First-principles data

Within SCAN+rVV10, a neutral vacancy on the Zn sublattice (VZn) in CsTlZn₂Sb₂ (P3̄m1, trigonal) (24 atoms per supercell) (remark: doubtful: the moment doesn't fit the electron count, so bands are partly filled on this k-mesh) is found to have a total spin moment ms of the cell of 0.778 μB and a maximum local spin moment of 0.092 μB.
Within MS2, hafnium indium carbide MAX phase is found to have a DOS near EF (about ±0.4 eV) of 0.275 states/eV per atom.
Within PBEsol, TaNb₂WC₄ (R3m, rhombohedral) is found to have a DOS near EF (about ±0.2 eV) of 0.344 states/eV per atom, a modulus of rigidity (Hill average) of 217.6 GPa, a modulus of elasticity (Hill average) of 538.7 GPa, an elastic constant C11 of 617.1 GPa, an elastic constant C12 of 183.6 GPa and an elastic constant C13 of 227.7 GPa.
A neutral vacancy on the Se sublattice (VSe) (site 1 of 3) in Hf₄ZrSe₁₀ (C2/m, monoclinic) (relative to the pure elements, supercell of 45 atoms) was studied in HSE06+D3(BJ) (remark: doubtful: it includes the strain energy of another functional's geometry), where its E_f equals 4.14 eV.
Within AM05, Pb2Sn8SeSTe8 (Cmmm) (remark: doubtful: it includes the strain energy of another functional's geometry) is found to have an energy of mixing ΔE_mix (reference states: PbSn₄SeTe₄ and PbSn₄STe₄, both in space group I4/mmm) of 0.160 meV/atom.
A Se atom occupying an O lattice site (SeO) (site 3 of 3) in Sr₃MoO₆ (P2₁/c, monoclinic) (substitution level 1/24) was studied in HSE06, where its lattice parameter a equals 5.830 Å, its unit cell dimension b equals 6.243 Å, its c-axis lattice parameter equals 10.23 Å, its mean separation between the doped site and its nearest neighbour (NN) equals 2.651 Å and its relative change in volume per atom equals 4.111 %.
Within PBE0@PBE, the (11-20) surface of Cd2HgS3 (P3m1) (4.1 Å film) is found to have a VBM depth below vacuum of 6.82 eV.
Within HSE06, zinc gallate (ZnGa₂O₄) (I4₁/amd, tetragonal) is found to have a calculated maximum bandgap in the neighbourhood of the Fermi energy of 4.354 eV and a calculated energy of the lowest unoccupied state relative to the highest occupied state of 4.354 eV.
Within HSE06+D3, a free-standing 2D crystal of C₂N₂H₅Cl (Cmc2₁, orthorhombic) (1L) is found to have a calculated band gap of 6.51 eV.
Within PBEsol, the (11-20) surface of V4AuC2S (P-6m2) (4.5 Å film) is found to have a workfunction of 4.42 eV.
Within PBEsol, a (110) slab of NbAu₂Ag (P4/mmm, tetragonal) (8.1 Å slab) is found to have a calculated band gap of 0.00 eV.
Within PET-OMat-S (machine-learned potential), a Ga atom occupying a Sc lattice site (GaSc) (next to 3 Se and 3 Te) in Sc₃Te₂Se₂ (P1̄, triclinic) (substitution level 1/12) is found to have a substitutional energy of 2.63 eV.
A (100) slab of Ruddlesden–Popper NaPrTiO₄ (7.4 Å slab) was studied in r2SCAN, where its VBM depth below vacuum equals 3.14 eV.
Within r2SCAN, Ru₃CuAl₈ (C2/m, monoclinic) is found to have a DOS near EF (about ±0.4 eV) of 0.230 states/eV per atom.
Within SevenNet-0 (machine-learned potential), NbNi₂ (P6₃/mmc, hexagonal) is found to have a formation enthalpy of -0.20 eV per atom.
Within PBEsol, a Mg atom occupying an Al lattice site (MgAl) (site 1 of 2) in Ga₃Al₂N₄P (Cm, monoclinic) (substitution level 1/6) (remark: doubtful) is found to have a total spin moment ms of the cell of 0.110 μB and a maximum local spin moment of 0.021 μB.
Within optPBE-vdW, an Au atom occupying a Pt lattice site (AuPt) in CoPtNiAl₃ (P4/mmm, tetragonal) (substitution level 1/8) (remark: doubtful: it includes the strain energy of another functional's geometry) is found to have a substitutional energy of 1.27 eV.
Within HISS+SOC, a (110) slab of Cs₂SrSn₂S₄ (C2/m, monoclinic) (7.9 Å slab) (remark: doubtful: it includes the strain energy of another functional's geometry) is found to have a surface energy per unit area of 0.14 J/m2.
Within PBEsol, a Nb atom occupying a Zr lattice site (NbZr) in ZrTiPd₂Cu₂In₂ (P4̄m2, tetragonal) (substitution level 1/4) is found to have a DOS near EF (about ±0.4 eV) of 0.423 states/eV per atom.
Ga₆P₄AsSb (Pm, monoclinic) was studied in RS-DDH, where its calculated maximum bandgap in the neighbourhood of the Fermi energy equals 0.955 eV and its calculated energy of the lowest unoccupied state relative to the highest occupied state equals 0.955 eV.
Within PBEsol, Sc5Ir4In (P4/mmm) (remark: without LO-TO splitting) is found to have a top zone-centre optical mode of 333 cm^-1.
Within r2SCAN, a neutral vacancy on the Sn sublattice (VSn) in Sr₅Ga₂Sn (Fmmm, orthorhombic) (relative to the pure elements, supercell of 32 atoms) is found to have an E_f of 2.65 eV.
A (001) slab of Pt₂Ag₃ (I4/mmm, tetragonal) (10.3 Å slab) was studied in EAM (force field), where its surface energy per unit area equals 0.80 J/m2.
Within HSE06, a (112̄0) slab of Y₄ZnC₂Bi (P6̄m2, hexagonal) (7.2 Å slab) is found to have a DOS near EF (about ±0.2 eV) of 0.262 states/eV per atom.